DFT results

| compound | symmetry | system | functional | result |
|---|---|---|---|---|
| TeSe2 | C2 | sheet, 5 layers | SCAN+rVV10 | directionally averaged hole effective mass (harmonic mean) 0.291 mₑ |
| monoclinic Pb2SeO4F2 | C2/c, No. 15 | - | DFT-PBEsol | directionally averaged hole effective mass (harmonic mean) 1.220 mₑ; modulus of rigidity (Hill average) 17.26 GPa; Hill-averaged Young's modulus 47.65 GPa; polycrystalline Poisson's ratio ν (Hill average) 0.380; polycrystalline P-wave velocity 3.493 km/s |